[r2SCAN+rVV10] film of NbRh₃(111) [Pm3̄m] on TiIr₃(111) [Pm3̄m]: work of separation = 6.12 J/m², shortest distance across = 2.69 Å, contact potential = -0.0220 eV
[r2SCAN+rVV10] P4/mmm K2PtCl4(201) on Pnma Cs2S(101): work of separation = 0.312 J/m², shortest distance across = 2.92 Å, interface dipole = 1.14 eV
[r2SCAN+rVV10] film of Co₂Si(001) [Pnma] on MgPdF₆(011̄2) [R3̄] (remark: this method failed a lab check: work of separation): work of separation = 2.88 J/m²
[r2SCAN+rVV10] P-3m1 SnSe2(0001) on C2/m As2Te3(100): work of separation = 0.216 J/m², shortest distance across = 3.42 Å, interface dipole = 0.626 eV
[r2SCAN+rVV10] P63/mmc CuS(0001) on Pmmn Cu3Ge(001): shortest distance across = 2.38 Å
[r2SCAN+rVV10] film of Ba₂OTe(001) [P4/nmm] on CaGe₂O₅(101̄) [P1̄]: work of separation = 0.707 J/m², shortest distance across = 2.58 Å, interface dipole = 0.141 eV
[r2SCAN+rVV10] film of W(110) [Im3̄m] on TmIn₃(110) [Pm3̄m]: work of separation = 3.12 J/m², shortest distance across = 2.75 Å, contact potential = 0.812 eV
[r2SCAN+rVV10 with HSE06 band edges] Ni(111) [Fm3̄m]/PbS(111) [Fm3̄m] interface (remark: this method failed a lab check: a barrier's change between two metals on one substrate): hole barrier = 0.142 eV
[r2SCAN+rVV10] film of W₅Si₃(110) [I4/mcm] on Si(111) [Fd3̄m] (remark: this method failed a lab check: work of separation): work of separation = 3.44 J/m²
[r2SCAN+rVV10] film of PtSb(101̄0) [P6₃/mmc] on ZnSnP₂(101) [I4̄2d] (remark: this method failed a lab check: work of separation): work of separation = 1.07 J/m²
[r2SCAN with HSE06 band edges] TcTi on top of amorphous ZrO₂ (remark: a learned potential made the glass; doubtful): hole barrier = 3.95 eV
[r2SCAN+rVV10] film of ZrSe₃(001) [P2₁/m] on Ba₂ZrS₄(001) [I4/mmm]: work of separation = 0.318 J/m², shortest distance across = 3.30 Å, interface dipole = 0.180 eV
[r2SCAN+rVV10] Pnma PdSi(011) on P-6m2 WC(10-10): work of separation = 2.65 J/m², shortest distance across = 1.83 Å, contact potential = -0.701 eV
[r2SCAN with HSE06 band edges] V₃Si/SiGe(110) Schottky junction: electron barrier = 0.590 eV, hole barrier = 0.444 eV
[r2SCAN+rVV10] film of CaTi₂O₄(001) [Cmcm] on Cu(111) [Fm3̄m], fit 2: work of separation = 1.82 J/m², shortest distance across = 2.80 Å, contact potential = -2.09 eV
[r2SCAN+rVV10] film of CaCl₂(110) [Pnnm] on BaSnO₃(110) [Pm3̄m], fit 3: work of separation = 1.01 J/m², shortest distance across = 2.25 Å, interface dipole = 1.26 eV
[r2SCAN+rVV10 with HSE06 band edges] NdTe(100) [Fm3̄m]/MoSe₂(0001) [P6₃/mmc] interface (remark: this method failed a lab check: a barrier's change between two metals on one substrate; 4f levels left out): electron barrier = 0.431 eV, hole barrier = 0.971 eV
[r2SCAN+rVV10] film of YSi₂(112̄0) [P6/mmm] on GaAs(111)B [F4̄3m] (remark: this method failed a lab check: work of separation): work of separation = 1.39 J/m²
[r2SCAN+rVV10 with HSE06 band edges] PtSSe/MoSe₂ heterobilayer: electron barrier from the lower sheet into the upper = -0.0381 eV
[r2SCAN+rVV10 with HSE06 band edges] W(110)/monolayer MoSi₂N₄ contact (remark: this method failed a lab check: a barrier's change between two contacts, against spectra): electron barrier = 0.460 eV, hole barrier = 1.92 eV
[r2SCAN] YSc₃O₆ [P2₁/m, monoclinic], (101̄)-oriented surface: surface energy = 1.49 J/m²
[r2SCAN+rVV10] film of Se(101̄0) [P3₁21] on Ba₂ZrO₄(001) [I4/mmm]: work of separation = 0.559 J/m², shortest distance across = 1.89 Å, interface dipole = 2.05 eV
[r2SCAN+rVV10] F-43m ZnS(110) on Pm-3m K3OI(110), fit 2: work of separation = 0.856 J/m², shortest distance across = 1.87 Å, interface dipole = 4.78 eV
[r2SCAN+rVV10 with HSE06 band edges] P63/mmc MoS2(0001) on R-3 MgPdF6(0001), fit 2: valence offset (film less substrate) = 3.36 eV, conduction offset (film less substrate) = 0.567 eV
[r2SCAN+rVV10 with HSE06 band edges] I4/mmm Ba3In2O6(001) on Pn-3m Cu2O(110): valence offset (film less substrate) = -1.27 eV, conduction offset (film less substrate) = -1.10 eV
[HSE06 with r2SCAN's spin-orbit shift] PtSeTe on HfSe2 (remark: unreliable, as it has next to no gap): calculated lower sheet's gap = 1.13 eV, calculated upper sheet's gap = 1.13 eV
[r2SCAN+rVV10] Fm-3m Ag(111) on Fd-3m Gd2Sn2O7(110): shortest distance across = 2.28 Å, interface dipole = 0.292 eV
[r2SCAN+rVV10 with HSE06 band edges] PtAs₂(100) [Pa3̄] on top of RuSe₂(100) [Pa3̄]: valence offset (film less substrate) = 0.884 eV
[r2SCAN+rVV10] film of Pd₂Si(112̄1) [P6̄2m] on GaPO₄(101̄0) [P3₁21]: shortest distance across = 1.72 Å, interface dipole = -0.312 eV
[r2SCAN+rVV10] Fm-3m Al(100) on Fm-3m HoS(100): work of separation = 1.35 J/m², shortest distance across = 3.02 Å, contact potential = 1.88 eV
[r2SCAN+rVV10 with HSE06 band edges] NbSe₂(0001) [P6₃/mmc]/HfO₂(111) [Fm3̄m] interface (remark: this method failed a lab check: a barrier's change between two metals on one substrate): electron barrier = 3.94 eV, hole barrier = 1.49 eV
[r2SCAN+rVV10 with HSE06 band edges] InF₃(101̄4) [R3̄c] on top of Ba₂HfS₄(001) [I4/mmm]: valence offset (film less substrate) = -4.27 eV, conduction offset (film less substrate) = 0.544 eV